Computed values

| Formula | Case | Functional | Remark | Transition-state energy relative to the isolated neutral site and gas-phase H2 [eV] |
|---|---|---|---|---|
| near-interface regular Al–O bond, a-Al2O3 on a-SiO2 | 0.1 Å into the amorphous Al2O3 from interface 2, total charge 0, reaction: Al-O + H2 → Al-H + H-O | RPBE | one path at one site in one model; the bonds that change differ from those named; more than one step, with one saddle converged; not checked against measurements | 2.42 |